Calculations on a neutral calcium antisite on the tin site in Ca$_{3}$Al$_{4}$Sn$_{2}$ intermetallic (space group #157) (supercell size: 54 atoms, reference: pure elements) with MACE-MPA-0 (machine-learned potential) yield an E$_{f}$ of 2.12 eV.

With DFT (PBEsol), we obtain for a neutral vacancy on the tungsten sublattice (next to 4 Mo and 4 W) in W$_{5}$Mo$_{2}$ intermetallic (space group #166) (tungsten-rich, 28 atoms/cell) an E$_{f}$ of 3.35 eV.

Calculations on a neutral H interstitial in Co3Ni (space group P63/mmc) (24-atom cell, Co-rich) with HSE06 hybrid DFT (remark: doubtful: it includes the strain energy of another functional's geometry) yield an E$_{f}$ of -1.04 eV.

With DFT (PBEsol), we obtain for a neutral Nb vacancy (site 3 of 3) in TaNb3W2C3 (space group P3m1) (36-atom cell, from the pure elements) an E$_{f}$ of 4.45 eV.

Calculations on a neutral vacancy on the selenium sublattice (site 3 of 4) in ordered W$_{0.5}$Mo$_{0.5}$Se$_{2}$ (space group #160) (supercell size: 24 atoms, reference: pure elements) with HSE06 hybrid DFT (remark: doubtful: it includes the strain energy of another functional's geometry) yield an E$_{f}$ of 3.14 eV.

With DFT-LDA, we obtain for a neutral vacancy on the tin sublattice in ordered Sn$_{0.2}$Si$_{0.8}$ (space group #119) (tin-rich, 30 atoms/cell) (remark: doubtful: it includes the strain energy of another functional's geometry) an E$_{f}$ of 2.54 eV.

Calculations on a neutral germanium antisite on the silicon site in ordered Sn$_{0.125}$Ge$_{0.75}$Si$_{0.125}$ (space group #38) (supercell size: 32 atoms, reference: pure elements) with vdW-DF2 (remark: doubtful: it includes the strain energy of another functional's geometry) yield an E$_{f}$ of 0.07 eV.

With HSE06 hybrid DFT, we obtain for a neutral zinc antisite on the magnesium site (next to 3 Mg, 1 Sn and 12 Zn) in Mg$_{3}$Zn$_{8}$Sn intermetallic (space group #156) (supercell size: 36 atoms, reference: pure elements) (remark: doubtful: it includes the strain energy of another functional's geometry) an E$_{f}$ of 0.53 eV.

Calculations on a neutral vacancy on the platinum sublattice (site 2 of 3) in Th$_{3}$Pt$_{4}$ intermetallic (space group #148) (thorium-rich, 28 atoms/cell) with r²SCAN+D3(BJ) yield an E$_{f}$ of -0.35 eV.

With SevenNet-0 (machine-learned potential), we obtain for a neutral native magnesium interstitial in Mg$_{3}$Ga intermetallic (space group #187) (magnesium-rich, 48 atoms/cell) an E$_{f}$ of 0.20 eV.

With SOGGA, we obtain for a neutral vacancy on the platinum sublattice (site 2 of 7) in Pt$_{7}$PdGe$_{2}$Si$_{6}$ (space group #6) (supercell size: 32 atoms, reference: pure elements) (remark: doubtful: it includes the strain energy of another functional's geometry) an E$_{f}$ of 2.56 eV.

Calculations on a neutral copper antisite on the niobium site in Nb$_{2}$Co$_{3}$Cu intermetallic (space group #166) (supercell size: 24 atoms, reference: pure elements) with OFR2 (remark: doubtful: it includes the strain energy of another functional's geometry) yield an E$_{f}$ of 0.48 eV.

Calculations on a neutral platinum antisite on the gallium site (5-fold site) in La$_{2}$Pt$_{4}$ZnGa$_{3}$ intermetallic (space group #115) (supercell size: 30 atoms, reference: pure elements) with r2SCAN meta-GGA yield an E$_{f}$ of 0.46 eV.

With r²SCAN+rVV10, we obtain for a neutral native rhodium interstitial in SrRhO$_{6}$I (space group #149) (supercell size: 27 atoms, reference: pure elements) (remark: doubtful: it includes the strain energy of another functional's geometry) an E$_{f}$ of 2.96 eV.

Calculations on a neutral vacancy on the iron sublattice in MnFe$_{2}$CoNi$_{8}$ intermetallic (space group #123) (supercell size: 48 atoms, reference: pure elements) with SevenNet-l3i5 (machine-learned potential) yield an E$_{f}$ of 1.20 eV.

Calculations on a neutral Li interstitial in RaSnF6 (space group R-3) (24-atom cell, from the pure elements) with rev-vdW-DF2 (remark: doubtful: it includes the strain energy of another functional's geometry) yield an E$_{f}$ of -1.11 eV.

With rev-vdW-DF2, we obtain for a neutral zinc antisite on the iridium site in IrPdZnSn intermetallic (space group #119) (supercell size: 32 atoms, reference: pure elements) (remark: doubtful: it includes the strain energy of another functional's geometry) an E$_{f}$ of 1.08 eV.

With SevenNet-0 (machine-learned potential), we obtain for a neutral vacancy on the lanthanum sublattice in MgLaSn intermetallic (space group #129) (supercell size: 24 atoms, reference: pure elements) an E$_{f}$ of 1.78 eV.

With DFT (PBEsol), we obtain for a neutral arsenic antisite on the aluminum site (site 5 of 5) in InAl$_{5}$As$_{5}$Sb (space group #6) (supercell size: 24 atoms, reference: pure elements) an E$_{f}$ of 2.07 eV.

Calculations on a neutral tin antisite on the silicon site (next to 2 Ge, 1 Si and 1 Sn) in Sn$_{5}$Ge$_{3}$Si$_{6}$ (space group #1) (supercell size: 28 atoms, reference: pure elements) with r²SCAN+rVV10 (remark: doubtful: it includes the strain energy of another functional's geometry) yield an E$_{f}$ of -0.06 eV.

With HSE06 hybrid DFT, we obtain for a neutral vacancy on the cadmium sublattice (site 2 of 2) in lead cadmium mercury selenide PbCd$_{2}$Hg$_{2}$Se$_{5}$ (space group #1) (supercell size: 30 atoms, reference: pure elements) (remark: doubtful: it includes the strain energy of another functional's geometry) an E$_{f}$ of 2.60 eV.

With DFT (PBEsol), we obtain for a neutral vacancy on the niobium sublattice in NbPt$_{3}$ intermetallic (space group #139) (platinum-rich, 36 atoms/cell) an E$_{f}$ of 0.90 eV.

Calculations on a neutral V vacancy in VB3 (space group C2/m) (24-atom cell, V-rich) with r2SCAN meta-GGA yield an E$_{f}$ of 4.84 eV.

Calculations on a neutral vacancy on the aluminum sublattice in gallium aluminum antimonide Ga$_{2}$AlSb$_{3}$ (space group #186) (supercell size: 36 atoms, reference: pure elements) with r2SCAN meta-GGA (remark: doubtful) yield an E$_{f}$ of 2.63 eV.

Calculations on a neutral Hf vacancy (next to 6 S) in Hf3Zr2S6Se4 (space group P3m1) (45-atom cell, from the pure elements) with r²SCAN+D3(BJ) yield an E$_{f}$ of 7.88 eV.

Calculations on a neutral interstitial carbon atom in Mg$_{3}$AgCu$_{2}$ intermetallic (space group #123) (supercell size: 24 atoms, reference: pure elements) with r²SCAN-L (remark: doubtful: it includes the strain energy of another functional's geometry) yield an E$_{f}$ of 1.59 eV.

With DFT (PBEsol), we obtain for a neutral interstitial copper atom in ordered In$_{0.125}$Ga$_{0.625}$Al$_{0.25}$N (space group #156) (supercell size: 48 atoms, reference: pure elements) an E$_{f}$ of 4.03 eV.

Calculations on a neutral S vacancy (site 1 of 5) in SnPt4S10 (space group C2/m) (30-atom cell, from the pure elements) with r²SCAN+D3(BJ)+SOC (remark: doubtful: it includes the strain energy of another functional's geometry) yield an E$_{f}$ of 2.44 eV.

With HSE06 hybrid DFT, we obtain for a neutral interstitial argon atom in SrPtPoO$_{6}$ (space group #149) (supercell size: 27 atoms, reference: pure elements) an E$_{f}$ of 2.82 eV.

With r2SCAN meta-GGA, we obtain for a neutral Au-on-Nb antisite in NbRuAu (space group Cmcm) (36-atom cell, from the pure elements) an E$_{f}$ of 1.02 eV.

With DFT (PBEsol), we obtain for a neutral Ca-on-Sb antisite in Ca2MnSbO6 (space group C2/m) (40-atom cell, from the pure elements) (remark: not the ground state) an E$_{f}$ of -2.53 eV.

With PET-OMAD-S (machine-learned potential), we obtain for a neutral lanthanum antisite on the aluminum site in lanthanum gold aluminum silicide La$_{3}$AuAl$_{3}$Si$_{2}$ (space group #157) (supercell size: 27 atoms, reference: pure elements) an E$_{f}$ of 0.39 eV.